Calculated properties

According to PBE, InTlP2 (#8) (-2% biaxial strain in the (11-20) plane ({110} of the parent cubic lattice)) has a theoretical ε(lowest unoccupied) − ε(highest occupied) of 0.036 eV.
At the r2SCAN0 level, a nitrogen-for-oxygen substitution (NO) in PdLi2O2 (#71) (N doping level: 6.25%) shows a theoretical ε(lowest unoccupied) − ε(highest occupied) of 3.273 eV, a total spin moment ms of the cell of 1 μB and a largest on-site spin moment of 0.552 μB.
At the B3LYP level, a gallium-for-carbon substitution (GaC) (site 2 of 2) in GeC3O8 (#5) (substitution level 1/6) shows a theoretical ε(lowest unoccupied) − ε(highest occupied) of 0.000 eV, a total spin moment ms of the cell of 1 μB and a largest on-site spin moment of 0.221 μB.
At the HSEsol level, an antimony-for-sulfur substitution (SbS) (site 1 of 4) in PtSn3S8 (#2) (substitution level 1/16) shows a theoretical ε(lowest unoccupied) − ε(highest occupied) of 0.000 eV and a largest on-site spin moment of 0.250 μB.
According to PBEsol, a neutral O interstitial in BaMnO3 (Pm-3m) (40-atom cell) has a theoretical ε(lowest unoccupied) − ε(highest occupied) of 0.129 eV.
According to LDA, a bismuth-for-selenium substitution (BiSe) in ordered SnS1.5Se0.5 (#46) (substitution level 1/4) has a theoretical ε(lowest unoccupied) − ε(highest occupied) of 0.000 eV.
According to vdW-DF-cx, a phosphorus-for-selenium substitution (PSe) (site 2 of 3) in ordered In0.25Ga0.75Te0.25Se0.75 (#156) (substitution level 1/12) (remark: doubtful: the moment doesn't fit the electron count, so bands are partly filled on this k-mesh) has a theoretical ε(lowest unoccupied) − ε(highest occupied) of 0.000 eV.
At the PBE level, AlGa5AsSb5 (#8) shows a theoretical ε(lowest unoccupied) − ε(highest occupied) of 0.025 eV.
At the HSEsol level, a neutral vacant molybdenum site (VMo) (next to 6 Se) in ordered W0.5Mo0.5Se1.75Te0.25 (#156) (periodic cell with 36 atoms) shows a theoretical ε(lowest unoccupied) − ε(highest occupied) of 0.000 eV, a total spin moment ms of the cell of 0.002 μB and a largest on-site spin moment of 0.001 μB.
According to r2SCAN, a neutral Ge vacancy (next to 4 Ge) in SiGe7 (P-43m) (64-atom cell) has a theoretical ε(lowest unoccupied) − ε(highest occupied) of 0.000 eV.
According to PBE, a neutral vacant indium site (VIn) in cubic indium(III) nitride (periodic cell with 32 atoms) has a theoretical ε(lowest unoccupied) − ε(highest occupied) of 0.000 eV.
According to WC, ordered GeTe0.25Se0.75 (#160) has a theoretical ε(lowest unoccupied) − ε(highest occupied) of 0.174 eV.
According to PBE, BaCd2CTe (P3m1) has a theoretical ε(lowest unoccupied) − ε(highest occupied) of 0.020 eV.
At the HSE06 level, a neutral vacant silicon site (VSi) (next to 1 Ge and 3 Si) in Ge5Si7 (#146) (periodic cell with 24 atoms) (remark: doubtful: the moment doesn't fit the electron count, so bands are partly filled on this k-mesh) shows a theoretical ε(lowest unoccupied) − ε(highest occupied) of 0.000 eV, a total spin moment ms of the cell of 1.25 μB and a largest on-site spin moment of 0.246 μB.
According to LDA, a neutral vacant germanium site (VGe) (next to 2 Ge and 2 Si) in ordered Si0.5Ge0.5 (#8) (periodic cell with 30 atoms) has a theoretical ε(lowest unoccupied) − ε(highest occupied) of 0.000 eV.
At the HSE06@PBE level, AgAuF4 (silver tetrafluoroaurate) (#140) shows a theoretical ε(lowest unoccupied) − ε(highest occupied) of 2.764 eV.
According to PBEsol, a neutral gallium-on-antimony antisite defect (GaSb) (next to 2 Ga and 2 In) in ordered In0.5Ga0.25Al0.25Sb (#115) (periodic cell with 32 atoms) has a theoretical ε(lowest unoccupied) − ε(highest occupied) of 0.000 eV.
According to LDA, a neutral S-on-Se antisite in ZrHfS2Se2 (P-3m1) (24-atom cell) has a theoretical ε(lowest unoccupied) − ε(highest occupied) of 0.133 eV.
According to r2SCAN+rVV10, the neutral molybdenum self-interstitial (Mo_{i}) in ordered W0.5Mo0.5O2 (#187) (periodic cell with 24 atoms) (remark: doubtful: the moment doesn't fit the electron count, so bands are partly filled on this k-mesh) has a theoretical ε(lowest unoccupied) − ε(highest occupied) of 0.000 eV.
At the PBEsol level, an arsenic-for-tin substitution (AsSn) in ordered Sn0.125Ge0.875 (#8) (substitution level 1/4) shows a theoretical ε(lowest unoccupied) − ε(highest occupied) of 0.000 eV.
At the r2SCAN level, a neutral vacant germanium site (VGe) (site 4 of 4) in SnSi2Ge3 (#8) (periodic cell with 36 atoms) shows a theoretical ε(lowest unoccupied) − ε(highest occupied) of 0.000 eV.
At the HSEsol level, a neutral vacant silicon site (VSi) (site 9 of 13) in GeSi13 (#160) (periodic cell with 42 atoms) (remark: doubtful) shows a theoretical ε(lowest unoccupied) − ε(highest occupied) of 0.000 eV, a total spin moment ms of the cell of 0.500 μB and a largest on-site spin moment of 0.110 μB.
According to LDA, SnCa2P2Cl2 (#6) has a theoretical ε(lowest unoccupied) − ε(highest occupied) of 0.160 eV.
At the mBJ level, the neutral magnesium self-interstitial (Mg_{i}) in ZnCd4MgSe6 (#8) (periodic cell with 36 atoms) shows a theoretical ε(lowest unoccupied) − ε(highest occupied) of 1.139 eV.
At the HSEsol level, a zinc-for-magnesium substitution (ZnMg) in cubic dimagnesium germanide (substitution level 1/16) shows a theoretical ε(lowest unoccupied) − ε(highest occupied) of 0.060 eV.
According to LDA, the neutral boron self-interstitial (B_{i}) in BN (boron nitride) (#187) (periodic cell with 36 atoms) has a theoretical ε(lowest unoccupied) − ε(highest occupied) of 0.340 eV.
According to revTPSS, CdHg2Te3 (P2) has a theoretical ε(lowest unoccupied) − ε(highest occupied) of 0.000 eV.
According to PBE0, a manganese-for-scandium substitution (MnSc) (site 3 of 3) in AlSc3YN5 (#8) (substitution level 1/9) has a theoretical ε(lowest unoccupied) − ε(highest occupied) of 1.966 eV, a total spin moment ms of the cell of 4 μB and a largest on-site spin moment of 3.507 μB.
At the LDA level, a neutral vacancy (VC) (site 1 of 2) in hexagonal graphite (carbon) (periodic cell with 36 atoms) (remark: doubtful: the moment doesn't fit the electron count, so bands are partly filled on this k-mesh) shows a theoretical ε(lowest unoccupied) − ε(highest occupied) of 0.000 eV.
At the PBE0@PBE level, an arsenic-for-selenium substitution (AsSe) in ordered Mg0.5Zn0.5S0.5Se0.5 (#25) (substitution level 1/8) shows a theoretical ε(lowest unoccupied) − ε(highest occupied) of 1.917 eV, a total spin moment ms of the cell of 1 μB and a largest on-site spin moment of 0.244 μB.
According to PBEsol, a lead-for-arsenic substitution (PbAs) in pyrite-type platinum diarsenide (substitution level 1/16) has a theoretical ε(lowest unoccupied) − ε(highest occupied) of 0.000 eV.
According to SCAN, a tin-for-arsenic substitution (SnAs) in Si3As4 (#215) (substitution level 1/16) has a theoretical ε(lowest unoccupied) − ε(highest occupied) of 0.000 eV.